Simulation summary

Ni9Co2Mn (space group P4/mmm) was studied in PET-OMat-S (machine-learned potential), where its G_VRH equals 92.26 GPa, its modulus of elasticity (Hill average) equals 237.2 GPa, its second-order elastic constant C11 equals 258.3 GPa, its second-order elastic constant C12 equals 147.1 GPa, its second-order elastic constant C13 equals 147.5 GPa and its second-order elastic constant C33 equals 257.3 GPa.
Within PET-OMat-S (machine-learned potential), Y2Hf3NbRh6 (space group I4mm) is found to have a G_VRH of 30.66 GPa, a modulus of elasticity (Hill average) of 85.24 GPa, a second-order elastic constant C11 of 188.3 GPa, a second-order elastic constant C12 of 84.74 GPa, a second-order elastic constant C13 of 104.8 GPa and a second-order elastic constant C33 of 204.2 GPa.